DFT results

S5SeSn2Ta [P3m1]
functional: PBE+D3(BJ)
density of electronic states g(E) within roughly 0.4 eV on either side of the Fermi level: 0.216 states/eV per atom

Hf6CN5 [P2/m], Sb substituting for Hf (site 2 of 4), 16.7% Sb
functional: vdW-DF2
density of electronic states g(E) within roughly 0.4 eV on either side of the Fermi level: 0.267 states/eV per atom

NbSi4Ti [P2_1/m]
functional: PBEsol
density of electronic states g(E) within roughly 0.4 eV on either side of the Fermi level: 0.400 states/eV per atom

FeNiPdPt [Pmmm], gallium substitutional on iron (Ga_Fe), with 25% gallium
functional: r2SCAN
density of electronic states g(E) within roughly 0.4 eV on either side of the Fermi level: 0.590 states/eV per atom
near-EF spin polarization: -51.57 %
total magnetic moment per cell: 15.73 μ_B
maximum local spin moment: 3.399 μ_B

TaAl5 [P6322]
functional: r²SCAN+SOC
density of electronic states g(E) within roughly 0.4 eV on either side of the Fermi level: 0.432 states/eV per atom

AsInMo6 [Pm-3], neutral interstitial hydrogen atom (H_i), 32-atom simulation cell
functional: PBE
density of electronic states g(E) within roughly 0.4 eV on either side of the Fermi level: 0.545 states/eV per atom

Al5CuNbTi [P4/mmm], hafnium substitutional on niobium (Hf_Nb), 1 of 4 replaced
functional: LAK
density of electronic states g(E) within roughly 0.4 eV on either side of the Fermi level: 0.623 states/eV per atom

ZrMo2N3 [Cmc21]
functional: BLYP
density of electronic states g(E) within roughly 0.4 eV on either side of the Fermi level: 0.317 states/eV per atom

AlB2-type B2Hf [P6/mmm]
functional: LDA
density of electronic states g(E) within roughly 0.4 eV on either side of the Fermi level: 0.099 states/eV per atom

TaWS4 [P-6m2], neutral W vacancy, 24-atom cell
functional: PBE+D3(BJ)
density of electronic states g(E) within roughly 0.4 eV on either side of the Fermi level: 0.636 states/eV per atom

Ir2RuSi6 [P-3m1], neutral silicon-site vacancy (V_Si) (next to 1 Ir, 3 Ru and 6 Si), 36-atom simulation cell
functional: r2SCAN
density of electronic states g(E) within roughly 0.4 eV on either side of the Fermi level: 0.399 states/eV per atom

HfSb6Sr [P4/mmm]
functional: LDA
density of electronic states g(E) within roughly 0.4 eV on either side of the Fermi level: 0.605 states/eV per atom

CdInSc6 [P-6m2]
functional: PBEsol
remark: doubtful
density of electronic states g(E) within roughly 0.4 eV on either side of the Fermi level: 1.348 states/eV per atom

θ-Al2Cu [I4/mcm], gold substitutional on copper (Au_Cu), 1 of 8 replaced
functional: LDA
density of electronic states g(E) within roughly 0.4 eV on either side of the Fermi level: 0.341 states/eV per atom

CHf5N4 [R-3m], neutral interstitial oxygen atom (O_i), 30-atom simulation cell
functional: r2SCAN
density of electronic states g(E) within roughly 0.4 eV on either side of the Fermi level: 0.215 states/eV per atom

AlZr2 [I4/mcm]
functional: PBEsol
density of electronic states g(E) within roughly 0.4 eV on either side of the Fermi level: 1.103 states/eV per atom